sapphire (Al2O3), vacancy–germanium complex (V_Al–Ge_Al), 0 charge state, S = 1, near-C1 symmetry
functional: HSE06
remark: the ground state is unsure
N↑ − N↓ summed over all Al atoms: -0.03 electrons
N↑ − N↓ summed over all Ge atoms: 0.00 electrons
N↑ − N↓ summed over all O atoms: 2.03 electrons